Simulation summary

compound	case	theory	remark	quadrupole coupling C_Q of ¹⁷O [MHz]	field-gradient asymmetry η
InGaZnO4 (amorphous, low density, 4.75 g/cm³)	O atom (neighbours Ga at 1.86 Å (which has 4 O), Ga at 1.92 Å (4 O), In at 2.10 Å (5 O); 2.63 Å from the defect) at an O vacancy holding one H (charge +1; as H on metal; the missing O was bonded to 1 In, 2 Ga and 1 Zn; nearest metals Ga at 1.9 Å, Ga at 2.2 Å, In at 2.3 Å, Zn at 2.5 Å and Ga at 3.0 Å)	LAK on r2SCAN geometries	such values missed their lab check; a learned potential made the glass	5.18	0.51